Crystal	Symmetry	Case	Theory	Remark	Result
reaction Ni(CH3CH(CH3)NCHCHNC(CH3)CH3)(iPr-dad)* → Ni(iPr-dad)* + CH3CH(CH3)NCHCHNC(CH3)CH3* on Ni(111)	-	iPr-dad: 1,4-diisopropyl-1,4-diazabutadiene	optB88-vdW//rev-vdW-DF2	the same calculation in rev-vdW-DF2 missed its lab check; close to its periodic image, so may depend on the cell's size; the saddle has no imaginary mode on a rigid slab	activation barrier from the adsorbed reactant 1.09 eV
RuSi	Pm3̄m, no. 221	[111] compression with full transverse and shear relaxation	DFT (PBEsol)	past the first instability in r2SCAN	true compressive stress (at 12% compressive strain) 75.6 GPa; true compressive stress (at 14% compressive strain) 101.7 GPa; true compressive stress (at 16% compressive strain) 132.6 GPa; true compressive stress (at 18% compressive strain) 168.7 GPa; true compressive stress (at 20% compressive strain) 209.9 GPa; true compressive stress (at 22% compressive strain) 255.2 GPa
near-interface B_Si–H complex in SiO₂/Si(001) model 2	-	Si side of interface 1, d = 8.0 Å	HISS	one site in one model; one charge is only metastable; the same calculation in HSE06 missed its lab check	transition level above valence band of Si (0/-1) 1.68 eV
Al–F bond scission of AlF* to Al* + F* over Rh(100)	-	-	rev-vdW-DF2	this method puts whole depositions too far uphill	reaction energy (each species adsorbed separately) 1.65 eV
In-N hydrolysis step in acidic wet etching of InN (modeled by the In(NH₂)₂(NH₃)-NHIn(NH₂)₂(NH₃) cluster) with aqueous H₃O⁺	-	microsolvated by 3 additional H2O, c(etchant) = 1 mol/L, bond hydrolysis	ωB97M-V/SMD//B3LYP-D4	this method missed its lab check; includes the metal's uptake of water; the metal may hold too few waters; forms with a further bridge, which can be much lower, were left out	electronic energy of the reactant complex relative to the separated reactants -433.1 kJ/mol; electronic energy of the transition state relative to the separated reactants (In-N breaks) -357.8 kJ/mol; electronic energy of the product complex relative to the separated reactants -388.6 kJ/mol
perovskite CaTiO₃:Bi,Na (1 Bi_Ca + 1 Na_Ca per 8 f.u.)	-	unstressed, most stable arrangement identified, Pm space group, pseudo-cubic notation with a ≤ b ≤ c	DFT (PBEsol)	not checked against measurements	lattice constant a 3.804 Å; lattice constant b 3.813 Å; lattice constant c 3.829 Å; volume per formula unit 55.52 Å³
MgO	Fm-3m	B on Mg's site next to a vacancy of Mg, charge -1, atom: B with 3 O at 1.39 to 1.46 Å and 2 Mg at 2.39 Å, part of the defect	r2SCAN meta-GGA	-	Bader charge of B (ground state) 2.33 e
HCO adsorbate on Ru(101̄5) with a preadsorbed Me-amd density of 2.4 nm⁻²	-	1.69 nm² cell, Me-amd: N,N'-dimethylacetamidinate	RPBE//rev-vdW-DF2	the same calculation in rev-vdW-DF2 missed its lab check on clean surfaces; an adsorbed state may be short-lived	formation energy (against CH4(g), H2O(g) and H2(g)) 2.23 eV
AlSb	F-43m	recoiling Sb atom, bonded to 4 Al, 144-atom cell at 0 K, kicked about 3° off [100], 52° from pointing at a bonded neighbour, on a line that passes 2.0 Å from the Al atom 4.7 Å ahead, one trajectory after a recoil of 13.1 eV	r2SCAN meta-GGA	not checked against measurements	energy stored in the relaxed damage 7.42 eV
In-Ga-Zn oxide (amorphous, 2:1:3 metal atomic ratio)	-	O atom (bonded to 3 In and 1 Zn; 3.49 Å from the defect) at an O vacancy holding two H (charge +2; as one H on metal and a hydroxyl; the missing O was bonded to 4 In; nearest metals In at 2.2 Å, In at 2.2 Å, In at 2.5 Å, Zn at 3.0 Å and In at 3.1 Å)	HSE06 on r2SCAN geometries	such values missed their lab check; a learned potential made the glass; includes a lasting rearrangement of the glass	quadrupole coupling C_Q of ¹⁷O 2.60 MHz
RhSi	Pnma, no. 62	Nb hopping between interstitial positions, short axis b, intermediate axis a, long axis c	PBEsol on r2SCAN geometries	not checked against measurements	migration barrier (along [010]) 1.33 eV; migration barrier (in all three dimensions) 1.81 eV; solution energy at the highest saddle (against bulk Nb) 5.18 eV; energy of the true interstitial above the lowest form, where it takes a host atom's site 0.77 eV; migration barrier as a true interstitial, never resting on a host atom's site 0.57 eV
clean germanium (111) surface with a 2×2 array of adatoms	-	reaction GeH3CH3(g) → GeH2CH3* + H* (dissociative adsorption; GeH2CH3 goes to the Ge rest atom and H to the Ge adatom) at an adatom and the nearest rest atom (bare Ge and bare Ge), 1.66 nm² slab cell	rev-vdW-DF2//r2SCAN+rVV10	not checked against measurements	adsorption energy before reaction (negative if bound) -0.29 eV; reaction energy (from the separated reactants to the product) -0.77 eV
hydroxylated α-Al2O3(0001), with 15.3 bridging OH per nm²	-	reaction O-AlEt2* + O3 → O-AlEt(CH2CH2-OOOH)* (oxidant's insertion; following O-H* + AlEt3 → O-AlEt2* + C2H6; the grafted Al is bonded to one O and one OH of the surface), 1.37 nm² cell	rev-vdW-DF2//r2SCAN+rVV10	not checked against measurements	reaction energy (from the separated reactants to the product) -2.05 eV; reaction energy (from the separated reactants to the product, at the best site found) -2.48 eV
a single Pd adatom on monolayer WSe2	-	-	transition-state theory on HSE06//r2SCAN+rVV10 with r2SCAN+rVV10's prefactor	the same calculation in r2SCAN+rVV10 missed its lab check on barriers	rate per path of hopping in the easiest direction (25 °C) 6.7e+08 s⁻¹; rate per path of hopping in the easiest direction (100 °C) 4e+09 s⁻¹; rate per path of hopping in the easiest direction (250 °C) 3e+10 s⁻¹; rate per path of hopping in the easiest direction (400 °C) 9.4e+10 s⁻¹
vapor-phase conversion of ReCl₅ and CH₃ into ReCl₄ and CH₃Cl by an abstraction mechanism	-	-	r2SCAN-D4//ωB97X-D3(BJ)	the same calculation in ωB97M-V missed its lab check on activation energies; strong spin-orbit coupling is left out	activation enthalpy at 298 K (from separated reactants, quartet path) -7.4 kJ/mol
the gas-phase oxidative addition W(CO)5 + PH3 → WH(PH2)(CO)5	-	-	ωB97X-D3(BJ)	-	Hirshfeld charge on the W in the first reactant 0.13 e; P-H distance (reacting bond in the second reactant) 1.42 Å; P-H Mayer bond order (reacting bond in the second reactant) 0.98; Hirshfeld charge on the P in the second reactant 0.02 e